Simulation summary

crystal	system	functional	remark	change in defect formation energy at -1.5% volumetric strain under hydrostatic deformation, charge state -2, Fermi level at the VBM [meV]	change in defect formation energy at +1.5% volumetric strain under hydrostatic deformation, charge state -2, Fermi level at the VBM [meV]	formation enthalpy change of the defect in charge state -2 with -2% equibiaxial strain in the (001) plane, Fermi energy at the valence-band edge [meV]	formation enthalpy change of the defect in charge state -2 with +2% equibiaxial strain in the (001) plane, Fermi energy at the valence-band edge [meV]	formation enthalpy change of the defect in charge state -2 with uniaxial loading along [100] to -1% strain, preferred orientation, Fermi energy at the valence-band edge [meV]	formation enthalpy change of the defect in charge state -2 with uniaxial loading along [100] to +1% strain, preferred orientation, Fermi energy at the valence-band edge [meV]
corundum (Al₂O₃)	N–Ca complex (N_O–Ca_Al), lowest formation energy configuration for each q	HSE06	the pair may not be bound; not checked against measurements	415	-409	925	-1330	152	-243